r²SCAN run on ScInAl₂N₄ (space group P2/m, monoclinic), under biaxial strain of +2% in the (001) plane finished: mean atomic volume = 10 Å³/atom
r²SCAN run on Y2In2SeS5 (space group P1) finished: ω_max(Γ) of the simulation cell = 321.6 1/cm, formation energy referenced to the R3c phases of YInSe₃ and YInS₃ = 3.533 meV/atom
HSE run on HfZr₂N (space group C2, monoclinic), [100] axis strained uniaxially by +1% finished: calculated band gap = 0.0 eV
r²SCAN run on BeHgS₂ (space group Cm, monoclinic), under biaxial strain of +0.75% in the (001) plane (remark: without LO-TO splitting) finished: top zone-centre optical mode = 544 1/cm
HSE run on YNi₂B₂C (space group I4/mmm, tetragonal), under biaxial strain of -2.4% in the (100) plane finished: DOS near EF (about ±0.2 eV) = 0.327 states/eV per atom
r²SCAN run on pyrite-type MgO₂ finished: Hill-averaged Poisson ratio = 0.233, aggregate compressional wave velocity VP = 9.068 km/s, polycrystalline shear wave velocity = 5.353 km/s, θD from elastic constants = 837.6 K
LDA run on LiYAuIn (space group F4̄3m, cubic) finished: calculated band gap = 0.2 eV
r²SCAN run on Ir₂CuAl (space group Fm3̄m, cubic) finished: DOS near EF (about ±0.2 eV) = 0.900 states/eV per atom, mean magnitude of the group velocity on the Fermi surface = 4.053 10⁵ m/s
WC run on AuSiAs (space group R3m, rhombohedral) finished: conduction-band effective mass = 0.16 mₑ
LDA run on Pt₄S₅Te₃ (space group P3m1, trigonal) finished: mean atomic volume = 21 Å³/atom
r²SCAN run on Zn₄AlGa₃P₄O₄ (space group P1, triclinic) finished: conduction-band effective mass = 0.20 mₑ
PET-OMat-S (machine-learned potential) run on Sc₆RhP₂ (space group P6̄2m, hexagonal) (remark: without LO-TO splitting) finished: top zone-centre optical mode = 275 1/cm